Computed values

## K3SeO4F [#140], H_F defect, 1 in 4
DFT-LDA results
remark: doubtful: it includes the strain energy of another functional's geometry
substitution energy: 5.11 eV

## CuCo2Te4 [I41/amd], Br substituting for Te, 1 in 16
vdW-DF-cx results
remark: doubtful: it includes the strain energy of another functional's geometry
substitution energy: -0.25 eV

## InGa2Al2P5 [#119], Cd_Ga defect, 1 in 6
r²SCAN results
substitution energy: 1.61 eV

## Ga3AlPAs3 [#25], Si_Al defect, 1 in 4
r²SCAN results
substitution energy: 2.28 eV

## ordered ZnS0.25Te0.75 [#156], Ga_Zn defect (site 4 of 4), 1 in 16
MACE-MPA-0 (machine-learned potential) results
substitution energy: 0.32 eV

## Fe3PdNi4 [#51], Ru_Fe defect (site 3 of 3), 1 in 12
GGA-PBEsol results
substitution energy: 0.75 eV

## θ-manganese mononitride, Zn_Mn defect, 1 in 16
BEEF-vdW results
remark: doubtful: it includes the strain energy of another functional's geometry
substitution energy: 1.32 eV

## β-plumbic oxide, Si_Pb defect, 1 in 8
SCAN results
remark: doubtful: it includes the strain energy of another functional's geometry
substitution energy: -4.14 eV

## ordered PtSe1.6Te0.4 [#2], S_Se defect (site 1 of 4), 1 in 16
BEEF-vdW results
substitution energy: 0.01 eV

## A15 triniobium aluminide [#223], Ta_Nb defect, 1 in 24
r²SCAN results
substitution energy: 0.06 eV

## β-HgS [F-43m], Na substituting for Hg, 1 in 16
r²SCAN results
substitution energy: -0.92 eV

## Ag2CdZn3Ga2S8 [P1], Te substituting for S (site 2 of 8), 1 in 16
MACE-MPA-0 (machine-learned potential) results
substitution energy: 0.90 eV

## Ti2MoSi2 [#127], Cr_Mo defect, 1 in 6
MACE-MPA-0 (machine-learned potential) results
substitution energy: 0.67 eV

## K2TiSnO6 [#99], Pb_Sn defect, 1 in 4
PET-OMat-S (machine-learned potential) results
substitution energy: 2.39 eV

## Ca2SnO4 (dicalcium stannate) [#55], In_Ca defect, 1 in 8
AM05 results
remark: doubtful: it includes the strain energy of another functional's geometry
substitution energy: 4.62 eV

## PbSn3Te4 [#65], In_Sn defect (site 1 of 2), 1 in 12
SevenNet-0 (machine-learned potential) results
substitution energy: 0.03 eV